First-principles data

DFT-HSE06 gives Nb on Zr's site in monoclinic ZrO2 (space group P21/c) (charge 0, spin 1/2, about C1 symmetry, nucleus: O with 3 Zr at 2.16 to 2.28 Å and 1 Nb at 2.17 Å, 2.17 Å from the atom with the most spin) a ¹⁷O A-tensor eigenvalue of smallest magnitude of 4.85 MHz, an intermediate-magnitude principal value of the ¹⁷O hyperfine tensor of 5.71 MHz, a ¹⁷O principal hyperfine coupling constant (largest in magnitude) of -5.90 MHz and a core contribution to the ¹⁷O Fermi contact term of 1.51 MHz. DFT-HSE06 predicts that Ge on Al's site next to Zn on Al's site in alpha-Al2O3 (space group R-3c) (charge -1, spin 1/2, about C3 symmetry, nucleus: O with 2 Al at 1.83 Å, 1 Ge at 1.99 Å and 1 Zn at 2.22 Å, 1.99 Å from the atom with the most spin, mean of 3 alike) (remark: this charge is never the stable one) has a ¹⁷O A-tensor eigenvalue of smallest magnitude of -47.6 MHz, an intermediate-magnitude principal value of the ¹⁷O hyperfine tensor of -47.8 MHz, a ¹⁷O principal hyperfine coupling constant (largest in magnitude) of -77.4 MHz and a core contribution to the ¹⁷O Fermi contact term of 7.10 MHz. DFT-HSE06 gives Zr on Hf's site next to interstitial Cu in monoclinic HfO2 (space group P21/c) (charge +2, spin 1/2, about C1 symmetry, nucleus: O with 1 Cu at 1.91 Å, 2 Hf at 2.15 to 2.18 Å and 1 Zr at 2.23 Å, 1.91 Å from the atom with the most spin) a ¹⁷O A-tensor eigenvalue of smallest magnitude of -23.6 MHz, an intermediate-magnitude principal value of the ¹⁷O hyperfine tensor of -23.9 MHz, a ¹⁷O principal hyperfine coupling constant (largest in magnitude) of -72.6 MHz and a core contribution to the ¹⁷O Fermi contact term of 12.9 MHz.